| Formula | Case | Functional | Remark | Shortest bond length Cl-Y (to the surface) [Å] | Longest bond length Cl-Y (to the surface) [Å] | Height above the adsorbate-free surface's top heavy atom [Å] |
|---|---|---|---|---|---|---|
| hydroxylated bixbyite Y2O3(111), with 3.1 bridging OH per nm² | Cl atom (bonded to 3 Y of the surface) of reacted SiMe3Cl (split into C3H9Si (on O) and Cl (on Y)), coverage 0.52 per nm² | r²SCAN+rVV10 | other products may be lower | 2.95 | 2.99 | 0.4 |